Computed values

We ran r2SCAN+rVV10//rev-vdW-DF2 on (CH3)3CNH2* → CH3C(CH2)(CH3)NH2* + H* on Ir(111) at a MeCp precoverage of 1.9 nm⁻² (periodic surface cell of 1.61 square nanometres) (remark: the same calculation in rev-vdW-DF2 missed its lab check on clean surfaces' barriers) and found that its activation energy from the adsorbed reactant is 0.81 eV.
We ran RPBE//rev-vdW-DF2 on the reaction HCHO* → HCO* + H* on Mo(110) precovered with 3.6 PF3 per nm² (1.12 nm² cell) and found that its activation energy from the adsorbed reactant is 0.32 eV, its transition-state energy relative to the separately adsorbed products is 0.77 eV and its transition-state destabilization relative to the clean surface, both energies referenced to the gas (positive = less stable) is -0.12 eV.
When the reaction cyclo[CCHCHCHCH]* → cyclo[CCCHCHCH]* + H* on Si-terminated PtSi(011) (axes b < a < c) precovered with 12.7 Pt per nm² (periodic surface cell of 1.58 square nanometres) is calculated with RPBE//rev-vdW-DF2 (remark: the surface itself rearranges; the layer rearranges into a lower form than its reference; an adsorbed state may be short-lived; the layer has a lower arrangement that the search missed; counts from the reactant's rearranged layer; the top may be too high, as its layer is in a higher form than the reactant's; the layer is metastable), the activation energy from the adsorbed reactant is 1.03 eV.
We ran optB88-vdW//rev-vdW-DF2 on CH2OH* dissociation to HCHO* + H* on the Ti5Si3(0001) surface exposing both Si and Ti (remark: the same calculation in rev-vdW-DF2 missed its lab check; the program warned about an electronic state) and found that its activation energy from the adsorbed reactant is 0.60 eV.